According to r2SCAN, FrIrO3 (#194) has a bulk modulus B0 of 41 GPa.
At the r2SCAN level, Sr3MgIn (#63) shows an elastic modulus c11 of 45.7 GPa, an elastic modulus c12 of 14.8 GPa, an elastic modulus c13 of 3.4 GPa, an elastic modulus c22 of 29.2 GPa, an elastic modulus c23 of 14.2 GPa and an elastic modulus c33 of 44.9 GPa.
At the r2SCAN+rVV10 level, BaGa2Te2S2 (Cccm) shows an effective mass of electrons along the crystallographic c axis of 0.25 m₀, a me*[100] of 0.51 m₀ and an electron effective mass along [010] of 0.75 m₀.
According to r2SCAN+rVV10, Au2InGaSe4 (I-4) has a mean Bader atomic volume of gold of 26.9 Å^3, a mean Bader atomic volume of indium of 21.1 Å^3, a mean Bader atomic volume of gallium of 15.0 Å^3 and a mean Bader atomic volume of selenium of 28.8 Å^3.
At the r2SCAN level, Ba2Ir3ZnSn4 (#115) shows a DOS(EF) of 0.69 per eV per atom.
At the r2SCAN level, YScMg2Pd4 (#166) shows an EFG tensor eigenvalue Vzz for Y of -1.20 ×10²¹ V/m², an asymmetry parameter of the electric field gradient at Y of 0.00, an EFG tensor eigenvalue Vzz for Sc of -0.63 ×10²¹ V/m², an asymmetry parameter of the electric field gradient at Sc of 0.00, a magnitude of CQ(Sc) of 3.37 MHz and a highest nuclear quadrupole resonance frequency of scandium of 0.722 MHz.
At the r2SCAN+rVV10 level, C9H6FeO8 (P-1) shows a number of electrons in occupied 3d states per Fe atom of 6.8, a normalized first moment of the occupied Fe 3d projected density of states about the VBM of -2.68 eV, a number of electrons in occupied 1s states per H atom of 0.6, a normalized first moment of the occupied H 1s projected density of states about the VBM of -5.35 eV, a number of electrons in occupied 2p states per C atom of 2.3 and a normalized first moment of the occupied C 2p projected density of states about the VBM of -6.01 eV.
At the r2SCAN level, ScMgGa2 (#63) shows a mean Bader effective charge QB of Sc of 1.47 e, a mean Bader effective charge QB of Mg of 1.52 e and a mean Bader effective charge QB of Ga of -1.50 e.
At the r2SCAN+rVV10 level, Cs4KTl3Br8 (#166) shows a valence-band separation Ev1 − Ev2 of 0.00 eV.
At the r2SCAN+rVV10 level, BaYbCdP2 (#36) shows a CIELAB lightness L* of 65, a colour parameter a* of -1, a b* of -5 and a C* of 5.
At the r2SCAN+rVV10 level, CsErS2 (#194) shows a modulus of rigidity (G) of 29.7 GPa, a Young's modulus (Y) of 74.3 GPa, a Poisson's coefficient ν of 0.25, a ρ of 5.42 g/cm³, a modulus of hydrostatic compression of 49.3 GPa and a universal anisotropy index A^U of 0.03.
At the r2SCAN level, TaNbAu (#11) shows a magnitude of CQ(Nb) of 30.9 MHz and a highest nuclear quadrupole resonance frequency of niobium of 5.14 MHz.
At the r2SCAN level, Y3WB7 (#63) shows an optical dielectric constant (real part, 633 nm) of 8.0 and an ε2 at 633 nm of 13.
According to r2SCAN+rVV10, Li2NpSn3Se6 (#12) has a splitting between the top valence band and the next same-spin band of 0.13 eV.
According to r2SCAN, cubic perovskite AgZnF3 has a mean Bader effective charge QB of Ag of 0.82 e, a mean Bader effective charge QB of Zn of 1.52 e and a mean Bader effective charge QB of F of -0.78 e.
At the r2SCAN+rVV10 level, UBr3F (C2/m) shows an electron effective mass of 12.00 m₀.
According to r2SCAN+rVV10, C13H10N2O6S (#2) has an E_hull of 337 meV per atom, an atomization energy per atom of 5.06 eV atom⁻¹ and a ρ of 1.73 g/cm³.
According to r2SCAN+U, calcite-type vanadium(III) borate has a VB effective density of states at 300 K of 1e+21 cm^-3, a splitting between the top valence band and the next same-spin band of 0.00 eV and an energy separation between the spin-up and spin-down valence-band maxima of 1.86 eV.
According to r2SCAN+rVV10, BaPt2SnBi (#11) (remark: metallic, and in good metals electrons carry most of the heat) has a B/G of 3.73, a longitudinal wave speed cL of 3.28 km s⁻¹, a shear-wave speed cs of 1.46 km s⁻¹, a mean sound velocity vm of 1.64 km s⁻¹, a Debye temp. of 168 K and a minimum lattice thermal conductivity of 0.40 W m⁻¹ K⁻¹.
At the r2SCAN level, ZrFe3Si2 (#12) shows a magnetic moment per atom of 0.00 μ_B/atom.
According to r2SCAN shifted to the HSE06 gap, Na2UB2O7 (#15) has a direct absorption onset at α = 1 μm⁻¹ of 4.56 eV, a calculated absorption onset energy minus bandgap of 0.50 eV, a direct absorption onset at α = 10 μm⁻¹ of 5.02 eV, an absorption coefficient at 589 nm from direct transitions of 0.00 per μm and a η_max of an ideal 0.5 μm thick solar cell (direct transitions only) of 0.0 %.
According to r2SCAN, Mg2Ir2Zn3 (#12) has a number of electrons in occupied 5d states per Ir atom of 8.7, a band center ε_5d − EF of occupied Ir states of -2.39 eV, a number of electrons in occupied 3d states per Zn atom of 10 and a band center ε_3d − EF of occupied Zn states of -7.30 eV.
At the r2SCAN level, Ca4Au (#221) shows an EFG tensor eigenvalue Vzz for Au of 0.00 ×10²¹ V/m².
According to r2SCAN, CaRh2GaSn (#129) has a number of electrons in occupied 4d states per Rh atom of 8.6, a band center ε_4d − EF of occupied Rh states of -2.37 eV, a number of electrons in occupied 4s states per Ga atom of 1.3, a band center ε_4s − EF of occupied Ga states of -6.80 eV, a number of electrons in occupied 4p states per Ga atom of 2.2 and a band center ε_4p − EF of occupied Ga states of -2.85 eV.
At the r2SCAN+rVV10 level, CsK2TcBr8 (#10) shows a magnitude of CQ(K) of 1.94 MHz, a highest nuclear quadrupole resonance frequency of potassium of 0.972 MHz, an EFG tensor eigenvalue Vzz for Tc of 0.92 ×10²¹ V/m², an asymmetry parameter of the electric field gradient at Tc of 0.55, a magnitude of CQ(Tc) of 2.86 MHz and a highest nuclear quadrupole resonance frequency of technetium of 0.465 MHz.
According to r2SCAN+rVV10, anti-Ruddlesden-Popper Sr4P2O has a B/G of 1.48, a longitudinal wave speed cL of 5.23 km s⁻¹, a shear-wave speed cs of 3.12 km s⁻¹, a mean sound velocity vm of 3.46 km s⁻¹, a Debye temp. of 347 K and a minimum lattice thermal conductivity of 0.73 W m⁻¹ K⁻¹.
According to r2SCAN, Zr2Ti2N3 (C2/m) has an unscreened intraband plasma energy of 3.70 eV, a minimum unscreened ħω_p over polarizations of 3.31 eV, a lowest volume plasmon energy Ep of 15.14 eV, a solar energy absorption of an opaque layer of 43 %, a luminous transmittance of a 10 nm thick film of 23 % and a hyperbolic spectral bandwidth Δ(ħω) of 0.00 eV.
According to r2SCAN, TaMnZn (#166) has a mean Bader effective charge QB of Ta of 0.61 e, a mean Bader effective charge QB of Mn of -0.20 e and a mean Bader effective charge QB of Zn of -0.41 e.
According to r2SCAN, Y2MgZn4Ga3 (#115) has a number of electrons in occupied 4d states per Y atom of 2.4, a band center ε_4d − EF of occupied Y states of -2.10 eV, a number of electrons in occupied 3d states per Zn atom of 9.9, a band center ε_3d − EF of occupied Zn states of -7.61 eV, a number of electrons in occupied 4s states per Ga atom of 1.4 and a band center ε_4s − EF of occupied Ga states of -6.79 eV.
According to r2SCAN, VPt9Al2 (P4/mmm) has a volume magnetization μ0M of 0.062 T and a DOS spin polarization at EF of 15 %.
At the r2SCAN level, CsHgAsO4 (#11) shows a closest As–O contact distance of 1.67 Å, a closest Hg–O contact distance of 2.20 Å and a closest Cs–O contact distance of 3.03 Å.
According to r2SCAN+U, RbTlUBr6 (#163) has a volume magnetization μ0M of 0.061 T.